Calculated properties

With DD-RSH-CAM with spin-orbit coupling, we obtain for ZnBe3Te4 (R3m) a theoretical Eg^dir − Eg (DD-RSH-CAM) of 0.88 eV.
With DD-RSH-CAM with spin-orbit coupling, we obtain for monoclinic AgScInO3(OH) (P2_1/m) a theoretical Eg^dir − Eg (DD-RSH-CAM) of 0.06 eV.
With DD-RSH-CAM with spin-orbit coupling, we obtain for Sn3O4F4 (C2/c) a theoretical Eg^dir − Eg (DD-RSH-CAM) of 0.00 eV.
With DD-RSH-CAM with spin-orbit coupling, we obtain for orthorhombic NaGaO2 (Pna2_1) a theoretical Eg^dir − Eg (DD-RSH-CAM) of 0.00 eV.
With DD-RSH-CAM with spin-orbit coupling, we obtain for LiSrAl2N3 (P63/mmc) a theoretical Eg^dir − Eg (DD-RSH-CAM) of 0.80 eV.
Calculations on tetragonal ordered Hg0.75Zn0.25S (I-42m) with DD-RSH-CAM with spin-orbit coupling yield a theoretical Eg^dir − Eg (DD-RSH-CAM) of 0.00 eV.
With DD-RSH-CAM, we obtain for hexagonal Al2(CO3)3 (P6_3/m) a theoretical Eg^dir − Eg (DD-RSH-CAM) of 0.00 eV.
Calculations on rhombohedral CdAl4P4Se (R3m) with DD-RSH-CAM with spin-orbit coupling yield a theoretical Eg^dir − Eg (DD-RSH-CAM) of 0.83 eV.
Calculations on Cs4Li4Cu2Ga2Se5S3 (C2) with DD-RSH-CAM with spin-orbit coupling yield a theoretical Eg^dir − Eg (DD-RSH-CAM) of 0.01 eV.
Calculations on orthorhombic ordered Mg0.5Zn0.5O (Pmmn) with DD-RSH-CAM with spin-orbit coupling yield a theoretical Eg^dir − Eg (DD-RSH-CAM) of 0.42 eV.
Calculations on cubic Cs2AgLaCl6 (Fm-3m) with DD-RSH-CAM with spin-orbit coupling yield a theoretical Eg^dir − Eg (DD-RSH-CAM) of 0.28 eV.
Calculations on Ba3V2O8 (R-3m) with DD-RSH-CAM with spin-orbit coupling yield a theoretical Eg^dir − Eg (DD-RSH-CAM) of 0.17 eV.